| Compound | Case | Functional | Remark | E_des of the gaseous product [eV] |
|---|---|---|---|---|
| amorphous SiO₂ with a surface OH concentration of 4.1 × 10¹⁴ cm⁻² | etch step (*O)3Si(OH) + HF(g) + NH3(g) → (*O)2SiF(OH) + *OH + NH3(g) (HF breaking the Si-O back bond, with NH3 as the proton's relay), initial Si site coordination: 4 O at 1.60/1.63/1.64/1.64 Å, A_cell = 1.45 nm² | HSE06-D3(BJ)//r²SCAN+rVV10 | not checked against measurements; a better way to the gas may need less; one patch of a glass that a learned potential made; one site of one small amorphous model; the surface is metastable, as it has a lower form | 0.71 |